{"formula": "bare (110) face of tungsten", "case": "pinacolborane adsorbed, 1.13 nm² supercell", "xc": "rev-vdW-DF2//r2SCAN+rVV10", "remark": "this method missed its lab check on desorption", "molecular adsorption energy (negative if bound) [eV]": -1.85}
{"formula": "Mo at the (10-11)[1-210] symmetric tilt grain boundary in hcp Ru", "case": "dopant on Ru site, 1.52 dopant atoms/nm²", "xc": "r2SCAN + Landauer transport", "remark": "this method missed its lab check on pure metals' clean boundaries; may not be converged", "specific resistance added to the clean boundary's [fΩ m²]": 0.033, "specific resistance [fΩ m²]": 0.317, "mean electron reflection probability [%]": 34.0, "Landauer conductance per area [×10¹⁵ S/m²]": 1.072}
{"formula": "polar orthorhombic (Pca21) ZrO2 with Gd on 3.12% of the cation sites and Ta on 3.12% of the cation sites", "case": "stress-free, one quasi-random Zr30GdTaO64 cell", "xc": "r2SCAN", "remark": "not checked against measurements", "Hill bulk modulus [GPa]": 200, "Hill shear modulus [GPa]": 104}
{"formula": "surface reaction CH3CH(CH3)NC(CH3)N_ads → CH3C(CH3)NC(CH3)N_ads + H_ads on CoSi(100), Co/Si termination", "xc": "rev-vdW-DF2", "remark": "this method missed its lab check", "activation barrier from the adsorbed reactant [eV]": 0.83}
{"formula": "amorphous InGaZnO4 (cooled at 3 K/ps)", "case": "O atom (bonded to 2 In and 1 Zn at 1.89 to 2.06 Å) (the lower in coupling of 2 such), defect-free, quenched sample 3", "xc": "r2SCAN", "remark": "such values missed their lab check; a learned potential made the glass", "quadrupole coupling C_Q of ¹⁷O [MHz]": 4.53, "field-gradient asymmetry η": 0.36}
{"formula": "Au(111) (clean surface)", "case": "ordered monolayer of the phosphonic acid C8H19O3P (R-PO(OH)2 → RPO3H* + ½ H2, R = octyl), molecular coverage 3.43 nm⁻², 1 per periodic cell", "xc": "r2SCAN+rVV10 on rev-vdW-DF2 geometries", "remark": "not checked against measurements; without the herringbone reconstruction", "reaction energy per molecule (from the uncoated surface and the gas, negative if favourable) [eV]": -1.13, "work function of the uncoated surface [eV]": 5.26}
{"formula": "Cl-atom loss on electron ionization of gaseous BCl3(NH3) (products: BCl2(NH3)⁺ + Cl + 2 e⁻)", "xc": "PBE0-D3(BJ)//ωB97X-D3(BJ)", "remark": "not checked against measurements", "thermochemical threshold energy at 0 K [eV]": 10.53}
{"formula": "polar Pca2₁ phase of ZrO2 with 6.25 cat.% Ga and 6.25 cat.% Ta", "case": "fully relaxed, one Zr28Ga2Ta2O64 SQS, uniform switching through the tetragonal P4_2/nmc structure", "xc": "LDA", "remark": "not checked against measurements", "switching barrier [meV per formula unit]": 24.8, "energy of the reversed state relative to the start, with the dopants left in place [meV per formula unit]": 2.4, "spontaneous polarization (half the charge switched along c) [μC/cm²]": 52.4}